crystal & system & theory & nearest-neighbour distance d_NN of P (neighbour: O), charge +5 [Å] & nearest-neighbour distance d_NN of P (neighbour: O), charge +3 [Å] \\
\hline
c-indium sesquioxide & phosphorus in an interstitial position & r2SCAN meta-GGA & 1.54 & 1.61 \\